Computed values

## Zn16RhSi15O48 (P1)
r2SCAN results
K_0: 83 GPa

## BaSn3 (P63/mmc, no. 194), (10-10)-oriented surface
the study of adsorption in HSE06+D4 (starting from r2SCAN's structures) results
adsorption energy of hydrogen from HSE06 with the D4 dispersion correction: 0.41 eV
E_ads of CO (HSE06+D4): -0.48 eV
E_ads(H) − E_ads(CO) (HSE06+D4): 0.89 eV

## matteuccite (NaHSO4·H2O)
r2SCAN+rVV10 results
density: 2.22 g/cm³
decomposition energy (negative if stable): -1 meV/atom
cohesive energy E_c: 4.03 eV per atom
experiment: density 2103 kg/m³ (287 K)

## ZnBeO2 (I-42d)
HSE06 results
cell volume per atom: 9 A^3/atom

## Ta3AlC2 (P63/mmc), (10-10) surface
r2SCAN results
surface formation energy: 2.3 J m⁻²

## Pd5Au3 (Cmmm, no. 65)
r2SCAN results
formation energy: -0.1 eV per atom

## CsCl-type YMg, (310)-oriented surface
r2SCAN results
surface formation energy: 1.1 J m⁻²

## Mn5Co3 (Im-3m, no. 229)
r2SCAN+rVV10 results
K_0: 157 GPa